First-principles data

[RPBE at r2SCAN's lattice] MgO in #225, boron–boron complex (B_Mg–B_Mg), q = 0, point group C2 (remark: the structure may be metastable in r2SCAN): shortest B–O bond length at the defect = 1.502 Å, 2nd smallest bond length r(B–O) at the defect centre = 1.503 Å
[HSE06 at r2SCAN's lattice] α-quartz SiO2 in P3221, interstitial B, charge -1, C1 symmetry: B-O bond distance at the defect site = 1.308 Å